Simulation summary

* amorphous multicomponent oxide with In, Ga and Zn cations in a mole ratio of 1:2:1, O atom (bonded to 2 Ga and 1 Zn; 3.54 Å from the defect) at an O vacancy holding one H (charge +1; as H on metal; the missing O was bonded to 1 In, 1 Ga and 1 Zn; nearest metals Ga at 1.8 Å, In at 2.1 Å, Zn at 2.5 Å, Ga at 2.8 Å and Zn at 3.4 Å): HSE06 on r²SCAN geometries (remark: such values missed their lab check; a learned potential made the glass) ¹⁷O quadrupole coupling constant (C_Q) 5.33 MHz
* the gas-phase reaction Al(CH3)Br2 → AlBr2 + CH3: a collision-limit estimate on ωB97M-V//PBE0-D3(BJ) with Lindemann falloff (remark: not checked against measurements) log10(k_max / s⁻¹) at 300 °C in 100 Pa N2, with k_max an upper bound on the rate constant -14.2
* 2×2 adatom structure of clean Si(111), reaction SnH4(g) → SnH3* + H* (dissociative adsorption; SnH3 goes to the Si adatom and H to the Si rest atom) at an adatom and the nearest rest atom (bare Si and bare Si), periodic surface cell, 1.54 nm²: RPBE//r²SCAN+rVV10 (remark: not checked against measurements) pre-reaction adsorption energy, negative when bound 0.10 eV, product energy referenced to the separated reactants, at the energetically preferred site found -1.62 eV
* vacuum-separated HfO2 (011) slab containing 8 cation planes and constructed from the non-centrosymmetric orthorhombic structure (space group Pca2_1), polar axis along c, 3 O replaced by NH on each surface per 37 Å² cell: LDA on r²SCAN+rVV10 geometries (remark: not checked against measurements; sensitive to the arrangement of H) E_vac at the face with positive polarisation charge referenced to E_vac at the face with negative polarisation charge -1.19 eV
* Ru(0001), with a quarter layer of O in hcp hollows (2×2), C atom (bonded to 3 H and C; one of 2 alike) of intact adsorbed tricarbonyl(2,3-dimethylbutadiene)ruthenium, coverage 0.99 per nm²: PBEsol ΔSCF on r²SCAN+rVV10 geometries (remark: not checked against measurements; at best metastable, as a reacted form is lower; the hole is probably overscreened in this small cell) core-level C 1s binding-energy shift (relative to C bonded to 3 H and C in gaseous Ru(dmbd)(CO)3, after adding the adsorbate-free surface's work function) -0.67 eV
* Si dangling bond (backed by two Si and one O) with added F near the interface of HfO2/nitrided SiO2 on Si(001), in the silicon layer, 0.4 Å away from interface 4 with SiO2, bottom (001) face: HSE06 (remark: one site in one model; the site was built around H, so may be tight; a lower structure may be missing; not checked against measurements) reaction energy ΔE for passivation with a reservoir of F2 molecules (Fermi level in the middle of the silicon band gap, negative when exothermic) -5.41 eV, reaction energy ΔE of defect + HF → passivated defect + 1/2 H2 (Fermi level at Si midgap, negative when exothermic) -2.51 eV
* underdense amorphous InGaZnO4 of density 4.75 g/cm³, O atom (of a hydroxyl; neighbours In at 2.23 Å (which has 5 O), In at 2.26 Å (5 O), Zn at 2.37 Å (4 O); H at 0.966 Å; 0.97 Å from the defect) at interstitial H (charge +1; as a hydroxyl; nearest metals In at 2.7 Å, In at 2.8 Å, Zn at 2.9 Å, In at 3.2 Å and In at 3.6 Å): LAK on r²SCAN geometries (remark: such values missed their lab check; a learned potential made the glass; includes a lasting rearrangement of the glass) ¹⁷O quadrupole coupling constant (C_Q) -6.93 MHz, EFG tensor asymmetry 0.39
* amorphous In-Ga-Zn oxide (In:Ga:Zn = 4:2:3), Ga atom (bonded to 5 O at 1.84 to 2.14 Å), defect-free, quenched sample 1: r2SCAN (remark: such values missed their lab check; a learned potential made the glass; the sign means little, as η is near 1) nuclear quadrupole coupling constant C_Q of ⁷¹Ga -15.5 MHz, EFG tensor asymmetry 0.95
* Al- and Ta-codoped o-Hf0.5Zr0.5O2 (Pca2₁), Al at 3.12% and Ta at 3.12% of the cation sublattice, zero stress, single Hf15Zr15AlTaO64 SQS, single domain, axis 1 ∥ long axis, axis 3 ∥ P (fluorite reference): r2SCAN (remark: not checked against measurements) elastic constant C11 336 GPa, elastic constant C22 395 GPa, elastic constant C33 393 GPa, elastic constant C23 128 GPa, elastic constant C13 95 GPa, elastic constant C12 126 GPa
* amorphous In-Ga-Zn oxide (In:Ga:Zn = 1:3:6), Zn atom (bonded to 4 O; 2.58 Å from the defect) at interstitial H (charge +1; as a hydroxyl; nearest metals Ga at 2.4 Å, Zn at 2.6 Å, Zn at 2.7 Å, Zn at 2.8 Å and Ga at 3.2 Å): r2SCAN (remark: not checked against measurements; a learned potential made the glass; without the cell's charged background, about 0.2 eV higher per unit of positive charge; with the core hole its sign may differ) initial-state zinc 1s core-electron binding energy minus its mean value in the film without defects -0.03 eV, initial-state zinc 1s core-electron binding energy minus that of the same atom without the defect 0.11 eV
* TiI4 + BCl3 → TiClI3 + BCl2I TS (ligand exchange, gas phase), S = 0 pathway, step 2 of 2: ωB97X-D3(BJ) r(Ti–I) of the scissile bond 2.92 Å, Ti-I MBO (bond broken on reaction) 0.49, r(B–Cl) of the scissile bond 2.46 Å, B-Cl MBO (bond broken on reaction) 0.31, r_Ti–Cl (bond formed during the reaction) 2.28 Å, Mayer bond order for the titanium–chlorine bond established in the course of the reaction 0.92
* elementary step SiHF3* + * → SiF3* + H* on Ir(211): rev-vdW-DF2 (remark: it probably has a faster way to split; DFT didn't follow the whole path) TS Si···H distance (bond cleavage) 1.48 Å, rigid-slab imaginary frequency at the first-order saddle point, given as a positive number 115 1/cm, q_Bader(ads) at the TS -0.18 e, zero-point vibrational energy correction to the forward reaction barrier -0.03 eV
* C (Fd-3m), O on C's site next to O on C's site, charge +2, atom: C with 3 C at 1.51 to 1.53 Å and 1 O at 1.53 Å, 1.5 Å from the defect: r²SCAN ΔSCF (remark: such values missed their lab check) C 1s XPS chemical shift relative to the defect-free host 3.44 eV, C 1s BE shift due to initial-state effects, relative to the perfect lattice 3.43 eV, core-hole screening component of the carbon 1s XPS chemical shift vs. the defect-free crystal 0.01 eV
* elementary step Al(CH3CH(CH2)CH3)F* → CH3CH(CH2)CH3* + AlF* on Al3Ti(110) (Al termination): optB88-vdW//rev-vdW-DF2 (remark: the same calculation in rev-vdW-DF2 missed its lab check; the top lies below the separated reactants or products) barrier height from the adsorbed reactant to the transition state 0.50 eV
* a-SiO_x with x = 1.5 (simulation cell: Si44O66), reaction Si-Si + NH3 → Si-NH2 + H-Si of one molecule with one Si-Si bond, averaged over 3 representative bonds: r²SCAN+rVV10 (remark: this method missed its lab check on reaction energies; the glass is a bond-switching model; many such bonds gave no path) net reaction energy E_rxn (reference: molecule in vacuum and empty glass matrix, negative values favorable) 0.42 eV
* the reaction HCOO* → CO2* + H* on Rh(111): harmonic transition-state theory on optB88-vdW//rev-vdW-DF2 (remark: the same calculation in rev-vdW-DF2 missed its lab check on barriers) log10(k_f/s⁻¹) at 200 °C 3.9, log10(k_f/s⁻¹) at 300 °C 5.5, log10(k_f/s⁻¹) at 400 °C 6.7, log10 of the reverse reaction rate per site in s⁻¹ at unit coverages and 300 °C 3.8